{"formula": "NiAu₃", "sg": "P4/mmm", "xc": "r2SCAN", "density of states within about 0.4 eV of the Fermi level [states/eV per atom]": 0.853}
{"formula": "ordered Sn₀.₂₅Si₀.₂₅Ge₀.₅", "sg": "R3m", "case": "bismuth dopant on a tin site (BiSn) (site 2 of 2), sublattice concentration 1/8", "xc": "PBEsol", "substitution energy [eV]": 0.83}
{"formula": "MgZn₂P₂", "sg": "P3̄m1", "case": "(112̄0) surface, 5.9 Å slab", "xc": "HSE06", "ionization energy [eV]": 5.31}
{"formula": "Hg3Zn3S4Se2", "sg": "Cm", "case": "neutral Zn interstitial, 36-atom cell, from the pure elements", "xc": "PBEsol", "remark": "doubtful: a label or description may not fit the structure that was computed", "formation energy [eV]": 1.07}
{"formula": "Zn₅S₂SeTe₂", "sg": "I4̄m2", "case": "(1 0 0) surface, 4.0 Å slab", "xc": "PBEsol", "surface energy [J/m²]": 0.32}
{"formula": "Pd3S", "sg": "Cmcm", "case": "Mo substituting for Pd (10-fold site), 1 in 24", "xc": "TM", "remark": "doubtful: it includes the strain energy of another functional's geometry", "substitution energy [eV]": 0.43}
{"formula": "layered LiRhO2", "sg": "R-3m", "case": "(11-20) surface, 4.6 Å film", "xc": "HSE06", "remark": "doubtful: the run may have ended in a false, metastable or unconverged electronic or spin state", "ionization energy [eV]": 4.89}
{"formula": "Fe2P2O7", "sg": "P21/c", "case": "(010) surface, 14.7 Å film", "xc": "PBEsol", "ionization energy [eV]": 4.46}
{"formula": "Tl₅Se₂I", "sg": "I4/mcm", "xc": "optB88-vdW", "calculated widest gap near the Fermi level [eV]": 0.717, "calculated gap between filled and empty levels [eV]": 0.717}
{"formula": "KInH", "sg": "R3̄m", "case": "barium dopant on a potassium site (BaK), sublattice concentration 1/8", "xc": "r2SCAN", "lattice constant a [Å]": 5.155, "mean distance from the doped site to its 4 nearest neighbours [Å]": 2.841, "change in volume per atom [%]": 1.109}
{"formula": "AgNCO", "sg": "P2₁/m", "case": "ruthenium dopant on a silver site (RuAg), sublattice concentration 1/8", "xc": "r2SCAN", "net spin moment of the cell [μB]": 3, "largest spin moment on one atom [μB]": 2.121}
{"formula": "MgHfZrPd", "sg": "P4mm", "case": "(1 1 0) surface, 13.8 Å slab", "xc": "HSE06", "calculated band gap [eV]": 0.00}
{"formula": "Sc₃AgAl₃Ge₂", "sg": "P31m", "xc": "SOGGA", "density of states within about 0.4 eV of the Fermi level [states/eV per atom]": 0.491}
{"formula": "Pb₃SnSe₄", "sg": "Pmn2₁", "case": "neutral selenium vacancy defect (VSe) (site 3 of 3), 32 atoms per supercell", "xc": "HSE12s", "calculated widest gap near the Fermi level [eV]": 0.544, "calculated gap between filled and empty levels [eV]": 0.544}
{"formula": "Hf₆CuAs₂", "sg": "P31m", "case": "neutral arsenic vacancy defect (VAs), 27-site supercell, all Δμ = 0 relative to the elemental phases", "xc": "HSE06", "remark": "doubtful: it includes the strain energy of another functional's geometry", "formation energy [eV]": 4.95}
{"formula": "Rb₂HgGeSe₄", "sg": "I4̄2m", "case": "(0 0 1) surface, 6.9 Å slab", "xc": "LDA", "remark": "doubtful: it includes the strain energy of another functional's geometry", "surface energy [J/m²]": 0.69}
{"formula": "RbF2", "sg": "I4/mmm", "xc": "HISS+SOC", "remark": "doubtful: the average over energy may be far from the value at the Fermi level itself, and can even change the other way", "density of states within about 0.4 eV of the Fermi level [states/eV per atom]": 0.830}
{"formula": "Mg₄Au₃Cu", "sg": "R3̄m", "case": "neutral copper vacancy defect (VCu), 32-site supercell, all Δμ = 0 relative to the elemental phases", "xc": "PBEsol", "formation energy [eV]": 0.00}
{"formula": "BaSrCa₂Zn₂N₄", "sg": "Amm2", "xc": "LDA", "bulk modulus [GPa]": 82}
{"formula": "SrCuO₆I", "sg": "P312", "case": "(112̄0) surface, 10.3 Å slab", "xc": "PBEsol", "remark": "doubtful", "surface energy [J/m²]": 1.07}
{"formula": "W₂ReMoS₆Se₂", "case": "two-dimensional (2D) nanosheet", "xc": "N12", "formation energy [eV per atom]": -0.68}
{"formula": "AlTiTaO6", "sg": "P42nm", "case": "(100) surface, 9.2 Å film", "xc": "r2SCAN", "ionization energy [eV]": 8.17}
{"formula": "HfGe", "sg": "Fm-3m", "xc": "r2SCAN-L", "density of states within about 0.4 eV of the Fermi level [states/eV per atom]": 0.241}
{"formula": "Lu₂Pt", "sg": "Pnma", "case": "(0 1 0) surface, 4.6 Å slab", "xc": "PBEsol", "calculated band gap [eV]": 0.00}